First-principles data

| Crystal | Symmetry | Theory | net spin moment [μ_B/atom] |
|---|---|---|---|
| C16H20Co3N14O12 | P-1, triclinic | r2SCAN+rVV10 | 0.14 |
| MgNi11 | C2/m | DFT (r2SCAN) | 0.58 |
| PdSbO4 | Pnc2, orthorhombic | DFT (r2SCAN) | 0.00 |
| Ti2KCl6 | C2/m, monoclinic | r2SCAN+U+rVV10 | 0.33 |